reaction 15/4 Cu(s) + SiH4(g) → 1/4 Cu15Si4(s) + 2 H2(g) by RPBE//rev-vdW-DF2 (remark: not checked against measurements) => electronic reaction energy -0.31 eV, reaction free energy with each gas at 1 bar (200 °C) -0.90 eV, reaction free energy with each gas at 1 bar (300 °C) -1.01 eV, reaction free energy with each gas at 1 bar (400 °C) -1.13 eV
Al_Hf–V_O complex at the 180° (010) domain wall in orthorhombic Pca2_1 HfO2, X2^- mode changes sign across the DW, polar layers unshifted (locally Pbca), q = +1, pair at (0, 0, 0) and (-0.25, -0.25, -0.25) in the nonpolar reference cell, O_3c site, 1 pair/53 Å² of DW, DW motion by O shifts across the cation plane by LDA on r²SCAN+rVV10 geometries (remark: not checked against measurements) => barrier for the same area of wall without the defect 0.840 eV